Computed values

- Hf<sub>3</sub>Zr<sub>3</sub>FeSe<sub>2</sub> (P31m): HSE06 density of states within about 0.4 eV of the Fermi level 0.444 states/eV per atom
- SrHOI (P6<sub>3</sub>mc), neutral V<sub>H</sub>, periodic cell with 32 atoms: DD-RSH-CAM computed gap between filled and empty levels 4.172 eV, net spin moment of the cell 1 μB, largest spin moment on one atom 0.942 μB